DFT results

* ordered MnIn0.5Ga0.5 (P4/mmm): SevenNet-l3i5 (machine-learned potential) shear modulus (VRH average) 30.65 GPa, Young's modulus E in the Hill approximation 79.70 GPa, C11 116.1 GPa, C12 42.74 GPa, C13 48.37 GPa, C33 90.18 GPa
* Sr4SO3 (P-43m): MACE-MPA-0 (machine-learned potential) shear modulus (VRH average) 5.14 GPa, Young's modulus E in the Hill approximation 14.87 GPa, C11 51.91 GPa, C12 43.61 GPa, C44 5.93 GPa, ν_VRH 0.447
* CsNa2Bi (Pmmn), on the lattice of RbNa2Bi: DFT-PBEsol shear modulus (VRH average) 5.71 GPa, Young's modulus E in the Hill approximation 15.04 GPa, ν_VRH 0.317, longitudinal sound velocity v_l (polycrystalline) 2.224 km s⁻¹, shear sound speed (polycrystalline) 1.153 km s⁻¹, Debye temperature from elastic wave velocities 114.8 K
* MnAlSi (P4/nmm): PET-OMat-S (machine-learned potential) shear modulus (VRH average) 67.61 GPa, Young's modulus E in the Hill approximation 175.0 GPa, C11 210.5 GPa, C12 107.1 GPa, C13 84.17 GPa, C33 313.7 GPa
* Sc2In2Sb3F3 (C2): PET-MAD-S 1.6+D3(BJ) (machine-learned potential) shear modulus (VRH average) 9.80 GPa, Young's modulus E in the Hill approximation 27.22 GPa, ν_VRH 0.388, longitudinal sound velocity v_l (polycrystalline) 3.295 km s⁻¹, shear sound speed (polycrystalline) 1.407 km s⁻¹, Debye temperature from elastic wave velocities 162.2 K
* Zr4WMn5 (P4/mmm): PET-OMat-S (machine-learned potential) shear modulus (VRH average) 58.13 GPa, Young's modulus E in the Hill approximation 154.5 GPa, C11 293.9 GPa, C12 93.12 GPa, C13 82.54 GPa, C33 254.5 GPa
* wurtzite Si0.5Ge0.5: GFN1-xTB (tight binding) shear modulus (VRH average) 38.12 GPa, Young's modulus E in the Hill approximation 97.92 GPa, C11 133.2 GPa, C12 52.18 GPa, C13 39.79 GPa, C33 150.7 GPa
* LaCrH6 (R-3m): DFT-PBEsol shear modulus (VRH average) 38.09 GPa, Young's modulus E in the Hill approximation 93.82 GPa, C11 146.9 GPa, C12 38.89 GPa, C13 36.37 GPa, C33 59.06 GPa
* Ru2RhCo4Ni (P4/mmm): DFT (r2SCAN) (remark: doubtful) shear modulus (VRH average) 82.73 GPa, Young's modulus E in the Hill approximation 218.6 GPa, C11 269.5 GPa, C12 150.5 GPa, C13 186.8 GPa, C33 248.4 GPa
* W5SiN6 (P3m1): MACE-MPA-0 (machine-learned potential) shear modulus (VRH average) 92.59 GPa, Young's modulus E in the Hill approximation 246.0 GPa, C11 436.7 GPa, C12 242.7 GPa, C13 132.4 GPa, C33 324.8 GPa
* ordered Sn0.2Si0.8C (P3m1): DFT-PBEsol shear modulus (VRH average) 151.0 GPa, Young's modulus E in the Hill approximation 361.3 GPa, C11 424.1 GPa, C12 98.57 GPa, C13 62.58 GPa
* Zn2BiSbO6 (R-3): PET-OMat-S (machine-learned potential) shear modulus (VRH average) 45.55 GPa, Young's modulus E in the Hill approximation 122.5 GPa, C11 235.6 GPa, C12 113.4 GPa, C13 90.96 GPa, C33 155.7 GPa